{"formula": "ordered In₂.₅Ga₀.₅S₄", "sg": "No. 82", "xc": "DFT-HSE06", "calculated band-gap energy [eV]": 0.0}
{"formula": "C₇H₇NO₄S", "sg": "No. 14", "xc": "DFT-HSE06", "calculated band-gap energy [eV]": 3.9}
{"formula": "Cr₂Zn₉Ga₃", "sg": "No. 164", "xc": "DFT-r2SCAN", "calculated band-gap energy [eV]": 0.0}
{"formula": "OsSe₂Br₁₂", "sg": "No. 12", "xc": "r2SCAN+rVV10", "calculated band-gap energy [eV]": 0.4}
{"formula": "Ba3Lu2O7", "sg": "I4/mmm", "xc": "DFT-HSE06", "calculated band-gap energy [eV]": 0.0}
{"formula": "Fe3GaAl", "sg": "R-3m", "xc": "DFT-r2SCAN", "calculated band-gap energy [eV]": 0.0}
{"formula": "NaU₃O₈", "sg": "No. 189", "xc": "DFT-HSE06", "calculated band-gap energy [eV]": 3.2}
{"formula": "Ca₄Ce₃PuN₈", "sg": "No. 166", "xc": "DFT-r2SCAN", "calculated band-gap energy [eV]": 0.8}